compound, case, method, remark, core-level C 1s binding-energy shift (relative to C bonded to 2 C and Si in gaseous SiPh(OMe)3) [eV]
amorphous SiO₂ surface at a coverage of 4.1 OH per nm², "C atom (in C7H9O2Si; bonded to 2 C and Si) of the adsorbed product of the step O-SiPh(OMe)2* + H2O → O-SiPh(OH)(OMe)* + MeOH (earlier: SiPh(OMe)3 binds at O-H and loses OMe as MeOH), coverage 0.69 per nm²", HSE06 ΔSCF on r2SCAN+rVV10 geometries, "not checked against measurements; one small patch, and a learned potential made the glass; the surface is metastable, as it has a lower form; the product may have lower forms", -0.02